Simulation summary

crystal	case	method	remark	CBM depth below vacuum [eV]
Pt4 S5 Se1 Te2	2D slab	HSE03	doubtful	4.05
Mo1 S6 W2	2D slab	LDA+SOC	-	4.25
MoSeTe	sheet, +1.2% biaxial strain in its plane	DFT (LDA)	doubtful	4.48
Bi2 Ge1 Te4	2D slab	PW91	-	4.29